According to DFT (r2SCAN), MgHfPd3 (Cm) has a Bader volume averaged over Mg sites of 5.5 Å3, a Bader volume averaged over Hf sites of 13.9 Å3 and a Bader volume averaged over Pd sites of 20.9 Å3.
According to DFT (r2SCAN), tetragonal PbTiO3 has a Bader volume averaged over Pb sites of 19.9 Å3, a Bader volume averaged over Ti sites of 7.4 Å3 and a Bader volume averaged over O sites of 13.0 Å3.
At the DFT (r2SCAN) level, tetragonal TaNb2Mo (P4/mmm, no. 123) shows a Bader volume averaged over Ta sites of 18.6 Å3, a Bader volume averaged over Nb sites of 16.1 Å3 and a Bader volume averaged over Mo sites of 18.4 Å3.
At the DFT (r2SCAN) level, YMn2GaC (Cmcm) shows a Bader volume averaged over Y sites of 14.7 Å3, a Bader volume averaged over Mn sites of 13.6 Å3, a Bader volume averaged over Ga sites of 18.7 Å3 and a Bader volume averaged over C sites of 15.5 Å3.
At the r²SCAN+rVV10 level, C26H12N4S2 (P-1) shows a Bader volume averaged over C sites of 9.9 Å3, a Bader volume averaged over H sites of 6.4 Å3, a Bader volume averaged over N sites of 22.5 Å3 and a Bader volume averaged over S sites of 24.7 Å3.
According to r²SCAN+U, trigonal Rb3Li2VF8 (P-3m1, no. 164) has a Bader volume averaged over Rb sites of 25.6 Å3, a Bader volume averaged over Li sites of 2.9 Å3, a Bader volume averaged over V sites of 7.6 Å3 and a Bader volume averaged over F sites of 16.3 Å3.
According to DFT (r2SCAN), TlI-type AgCl (Cmcm, no. 63) has a Bader volume averaged over Ag sites of 18.1 Å3 and a Bader volume averaged over Cl sites of 22.8 Å3.
According to r²SCAN+U, monoclinic CuMgP4O12 (C2/c, no. 15) has a Bader volume averaged over Cu sites of 8.8 Å3, a Bader volume averaged over Mg sites of 4.7 Å3, a Bader volume averaged over P sites of 2.8 Å3 and a Bader volume averaged over O sites of 15.4 Å3.
According to DFT (r2SCAN), hexagonal Fe6Ge2Si (P-62m, no. 189) has a Bader volume averaged over Fe sites of 11.3 Å3, a Bader volume averaged over Ge sites of 14.9 Å3 and a Bader volume averaged over Si sites of 11.5 Å3.
At the DFT (r2SCAN) level, orthorhombic BaPd2GaAl2 (Cmcm, no. 63) shows a Bader volume averaged over Ba sites of 26.7 Å3, a Bader volume averaged over Pd sites of 25.4 Å3, a Bader volume averaged over Ga sites of 20.2 Å3 and a Bader volume averaged over Al sites of 11.8 Å3.
At the DFT (r2SCAN) level, tetragonal Ba2Ag3ZnAl4 (P-4m2, no. 115) shows a Bader volume averaged over Ba sites of 26.6 Å3, a Bader volume averaged over Ag sites of 29.6 Å3, a Bader volume averaged over Zn sites of 22.9 Å3 and a Bader volume averaged over Al sites of 17.4 Å3.
At the r²SCAN+rVV10 level, triclinic C14H10O2N2Cl2 (P-1, no. 2) shows a Bader volume averaged over C sites of 10.1 Å3, a Bader volume averaged over H sites of 5.6 Å3, a Bader volume averaged over O sites of 16.2 Å3, a Bader volume averaged over N sites of 12.0 Å3 and a Bader volume averaged over Cl sites of 29.7 Å3.